Computed values

YMn2GeSi (No. 107) | DFT-LDA | net magnetic moment 0.6 μB/atom
Zn2CrO4 (No. 15) | HSE | net magnetic moment 0.3 μB/atom